| formula | case | method | remark | intrinsic activation energy of the surface step, from the adsorbed reactant [eV] |
|---|---|---|---|---|
| SiH3N(CH3)2* → SiH2N(CH3)2* + H* step on Ni/Si-terminated NiSi(111) carrying 0.6 preadsorbed 1,4-diisopropyl-1,4-diazabutadiene (iPr-dad) ligands per nm² | 1.54 nm² cell, iPr-dad: 1,4-diisopropyl-1,4-diazabutadiene | optB88-vdW//rev-vdW-DF2 | the same calculation in rev-vdW-DF2 missed its lab check on clean surfaces' barriers; an adsorbed state may be short-lived | 0.08 |